compound  space group  case  theory  computed band gap Eg [eV]
MgZn4SSe4  I-4m2  -1% uniaxial strain along [001]  DD-r2SCANH  3.22
ZrIrCoAl  F-43m  +1.2% biaxial strain in the (001) plane  HSE06 hybrid DFT  0.00